Computed values

According to r2SCAN meta-GGA, a (100) thin film of ZrMo<sub>4</sub> (about 7 Å thick ({210} on the underlying cubic axes), with Nb for the outermost Mo) has a work function φ of 4.17 eV. At the r2SCAN+SOC level, a (100) slab of ditantalum silicide (Ta<sub>2</sub>Si) in Pnma (16.8 Å film) shows a work function φ of 3.73 eV. At the DFT (PBEsol) level, the (100) BaSrBiF<sub>2</sub> surface in I4mm (6.2 Å film) shows a work function φ of 2.76 eV. At the rev-vdW-DF2 level, the (010) surface of CaMg2Cu2 in C2/m (8.1 Å film) shows a work function φ of 3.51 eV. Experiment gives Ta (bcc (A2), Im-3m) a work function of 4.3 eV (photoemission). At the DFT (PBEsol) level, the (311) body-centered cubic tantalum surface (3.5 Å film) shows a work function φ of 4.05 eV. At the HSE06 hybrid DFT level, the (100) Sr<sub>2</sub>Pt<sub>2</sub>Pd<sub>2</sub>P<sub>3</sub> surface in I-4m2 (4.2 Å film) shows a work function φ of 3.88 eV. According to DFT (PBEsol), the (10-10) La<sub>3</sub>IrPd<sub>2</sub>Sn<sub>3</sub> surface in P-62m (13.1 Å film) has a work function φ of 2.75 eV. According to vdW-DF-C09, a (11-20) film of IrRhZn4Si2 (about 8 Å thick, with Pt for the outermost Ir) has a work function φ of 4.46 eV. At the r2SCAN meta-GGA level, the (0001) TaAlSi surface in P3<sub>2</sub>12 (6.7 Å film) shows a work function φ of 3.98 eV. According to r2SCAN+SOC, the (11-20) NiAs-type scandium monotelluride surface (10.1 Å film) has a work function φ of 3.34 eV. According to DFT (PBEsol), a (100) thin film of tin arsenide (SnAs) (about 8 Å thick, with Pb for the outermost Sn) has a work function φ of 4.19 eV. At the SOGGA level, the (10-11) Ir<sub>3</sub>Zn<sub>2</sub> surface in R-3m (7.1 Å film) shows a work function φ of 4.88 eV.